{"compound": "Zn3Mn2V5", "space_group": "Pmm2, No. 25", "method": "DFT (r2SCAN)", "density [g/cm³]": 6.88, "energy above competing phases [meV/atom]": 40, "cohesive energy [eV/atom]": 3.53, "states at Fermi level [per eV per atom]": 0.60}
{"compound": "silicon diphosphate", "space_group": "P21, No. 4", "method": "hybrid DFT (HSE06)", "calculated band gap [eV]": 7.96}
{"compound": "MoNbKO6", "space_group": "P41, No. 76", "method": "r2SCAN+rVV10", "density [g/cm³]": 3.82, "energy above competing phases [meV/atom]": 33, "cohesive energy [eV/atom]": 5.90}
{"compound": "MnCoNi2Ge2", "space_group": "P-3m1", "method": "DFT (r2SCAN)", "bulk modulus [GPa]": 161}